Computed values

HSE06 + Boltzmann transport with a constant mean free path run on CaBe2Ge2-type Pd2SrSb2, after r2SCAN structural relaxation (remark: not checked against measurements) finished: three-axis-averaged transverse orbital Δρ/ρ(0) at Bℓ = 100 T nm (ℓ the mean free path) = 3.2 %, three-axis-averaged transverse orbital Δρ/ρ(0) at Bℓ = 1000 T nm (ℓ the mean free path) = 61 %, ordinary (orbital) longitudinal magnetoresistance averaged over three axes at a field–mean-free-path product of 100 T nm = 1.5 %, ordinary (orbital) longitudinal magnetoresistance averaged over three axes at a field–mean-free-path product of 1000 T nm = 17 %
r²SCAN run on amorphous InGaZnO4 (cooled at 270 K/ps), In atom (neighbours O at 2.09, 2.10, 2.15, 2.18 and 2.27 Å; nearest metal Ga at 3.15 Å; 2.42 Å from the defect) at an O vacancy (charge +1; the missing O was bonded to 2 In and 2 Zn; nearest metals Zn at 1.8 Å, In at 2.0 Å, Zn at 2.1 Å, In at 2.4 Å and Ga at 3.4 Å) (remark: a learned potential made the glass; it may ionize in a larger cell; this form is never the stable one in HSE06) finished: site-projected s spin magnetisation (PAW sphere) = 0.008 electrons, atomic p spin population (PAW sphere) = 0.000 electrons, on-site d spin population (PAW sphere) = 0.002 electrons